Computed values

PET-MAD, by classical dynamics run on V2Ta2C3 (space group C2/m), temperature: 1600 finished: average linear CTE (300–1600 K, MD with a universal MLIP) = 7.2 ×10⁻⁶ K⁻¹
PET-MAD, by classical dynamics run on Pt4La2B (space group P21/m), temperature: 1600 finished: average linear CTE (300–1600 K, MD with a universal MLIP) = 10.7 ×10⁻⁶ K⁻¹
PET-MAD, by classical dynamics run on Al4Hf2C5 (space group R-3m), temperature: 1600 finished: average linear CTE (300–1600 K, MD with a universal MLIP) = 9.4 ×10⁻⁶ K⁻¹
PET-MAD, by classical dynamics run on rock-salt TiN (space group Fm-3m), temperature: 1600 finished: average linear CTE (300–1600 K, MD with a universal MLIP) = 8.9 ×10⁻⁶ K⁻¹